Computed values

Task: estimate the r2SCAN+U result for VO(SeO3) (vanadyl selenite) (P21/c, no. 14).
Answer: centroid of the V-projected phonon DOS 332 1/cm, centroid of the Se-projected phonon DOS 256 1/cm and centroid of the O-projected phonon DOS 446 1/cm

Q: What does r²SCAN give for Na2PtC2 (P-3m1, no. 164)?
A: The centroid of the Na-projected phonon DOS is 159 1/cm, the centroid of the Pt-projected phonon DOS is 104 1/cm and the centroid of the C-projected phonon DOS is 653 1/cm.

Task: estimate the r2SCAN+U result for BaCrAsO6 (P312, no. 149).
Answer: centroid of the Ba-projected phonon DOS 90 1/cm, centroid of the Cr-projected phonon DOS 359 1/cm, centroid of the As-projected phonon DOS 288 1/cm and centroid of the O-projected phonon DOS 462 1/cm

Task: estimate the r²SCAN result for Li3RuO4 (P2/c, no. 13).
Answer: centroid of the Li-projected phonon DOS 341 1/cm, centroid of the Ru-projected phonon DOS 259 1/cm and centroid of the O-projected phonon DOS 432 1/cm

Task: estimate the r2SCAN+U result for Sr2CrOsO6 (R-3, no. 148).
Answer: centroid of the Sr-projected phonon DOS 133 1/cm, centroid of the Cr-projected phonon DOS 306 1/cm, centroid of the Os-projected phonon DOS 203 1/cm and centroid of the O-projected phonon DOS 422 1/cm

Q: What does r²SCAN give for CsGaTiO4 (Cm)?
A: The centroid of the Cs-projected phonon DOS is 52 1/cm, the centroid of the Ga-projected phonon DOS is 248 1/cm, the centroid of the Ti-projected phonon DOS is 388 1/cm and the centroid of the O-projected phonon DOS is 413 1/cm.

Task: estimate the r2SCAN+rVV10 result for La4N2Se3 (C2/c).
Answer: centroid of the La-projected phonon DOS 123 1/cm, centroid of the N-projected phonon DOS 405 1/cm and centroid of the Se-projected phonon DOS 123 1/cm

Q: What does r²SCAN give for Ca2CuAlO5 (Ima2, no. 46)?
A: The centroid of the phonon DOS is 359 1/cm, the Debye temperature ΘD based on the mean phonon frequency ⟨ω⟩ is 688 K, the largest phonon band gap is 98 1/cm, the phonon zero-point energy EZP is 66.7 meV/atom and the constant-volume specific heat capacity at 298 K is 0.688 J/(g K).

Task: estimate the r²SCAN result for alpha-quartz germanium dioxide.
Answer: centroid of the Ge-projected phonon DOS 300 1/cm and centroid of the O-projected phonon DOS 493 1/cm

Task: estimate the r²SCAN result for Sr3(BO3)As (P63/mmc, no. 194).
Answer: centroid of the Sr-projected phonon DOS 127 1/cm, centroid of the B-projected phonon DOS 893 1/cm, centroid of the As-projected phonon DOS 118 1/cm and centroid of the O-projected phonon DOS 456 1/cm

Task: estimate the r2SCAN+rVV10 result for Tl3SbS3 (R3m).
Answer: centroid of the Tl-projected phonon DOS 45 1/cm, centroid of the Sb-projected phonon DOS 122 1/cm and centroid of the S-projected phonon DOS 186 1/cm

Task: estimate the r²SCAN result for ZnCrIrO6 (P42nm, no. 102).
Answer: centroid of the phonon DOS 376 1/cm, Debye temperature ΘD based on the mean phonon frequency ⟨ω⟩ 721 K, largest phonon band gap 22 1/cm, phonon zero-point energy EZP 69.9 meV/atom and constant-volume specific heat capacity at 298 K 0.415 J/(g K)

Task: estimate the r2SCAN+U result for BaCaCo2F8 (P-1, no. 2).
Answer: centroid of the Ba-projected phonon DOS 103 1/cm, centroid of the Ca-projected phonon DOS 219 1/cm, centroid of the Co-projected phonon DOS 202 1/cm and centroid of the F-projected phonon DOS 265 1/cm

Q: What does r2SCAN+U+rVV10 give for CsW3Cl9 (P-3, no. 147)?
A: The centroid of the Cs-projected phonon DOS is 56 1/cm, the centroid of the W-projected phonon DOS is 131 1/cm and the centroid of the Cl-projected phonon DOS is 209 1/cm.

Task: estimate the r²SCAN result for LiScO2 (lithium scandate) (I41/amd, no. 141).
Answer: centroid of the Li-projected phonon DOS 328 1/cm, centroid of the Sc-projected phonon DOS 302 1/cm and centroid of the O-projected phonon DOS 412 1/cm

Q: What does r2SCAN+rVV10 give for Tl4SiS4 (Cc, no. 9)?
A: The centroid of the Tl-projected phonon DOS is 45 1/cm, the centroid of the Si-projected phonon DOS is 381 1/cm and the centroid of the S-projected phonon DOS is 209 1/cm.